DFT results

Task: estimate the PET-MAD-S 1.6+D3(BJ) (machine-learned potential) result for YScInN3 (I4mm).
Answer: C44 123.4 GPa

Q: What does MACE-MPA-0 (machine-learned potential) give for ThCo2As2 (P4/nmm)?
A: The C44 is 73.63 GPa, the Poisson's ratio from the Hill-averaged bulk and shear moduli is 0.322, the polycrystalline longitudinal elastic wave velocity v_l is 4.795 km/s, the isotropic aggregate V_S is 2.459 km/s and the θ_D from elastic constants is 322.8 K.

Task: estimate the PET-OMat-S (machine-learned potential) result for W₃Cr₂MoN₆ (R3).
Answer: C44 272.1 GPa, frequency of the highest optical mode at Γ in the computed cell 652.2 1/cm, Poisson's ratio from the Hill-averaged bulk and shear moduli 0.239, polycrystalline longitudinal elastic wave velocity v_l 7.294 km/s, isotropic aggregate V_S 4.270 km/s and θ_D from elastic constants 664.6 K

Task: estimate the MEAM (force field) result for CoCu3 (R-3m).
Answer: C44 45.57 GPa

Q: What does PET-MAD-S 1.6 (machine-learned potential) give for Ti₃CN₂ (P3̄m1)?
A: The C44 is 189.2 GPa.

Q: What does GGA-PBE give for NaKCl₂ (P4/mmm)?
A: The C44 is 7.93 GPa, the Poisson's ratio from the Hill-averaged bulk and shear moduli is 0.264, the polycrystalline longitudinal elastic wave velocity v_l is 4.202 km/s, the isotropic aggregate V_S is 2.380 km/s and the θ_D from elastic constants is 258.0 K.

Q: What does Stillinger-Weber (force field) give for Cd₂Zn₂SeTe₃ (R3m)?
A: The C44 is 19.46 GPa.

Q: What does SevenNet-l3i5 (machine-learned potential) give for CdInAlO4 (R3m)?
A: The C44 is 26.84 GPa, the Poisson's ratio from the Hill-averaged bulk and shear moduli is 0.380, the polycrystalline longitudinal elastic wave velocity v_l is 5.853 km/s, the isotropic aggregate V_S is 2.577 km/s and the θ_D from elastic constants is 371.0 K.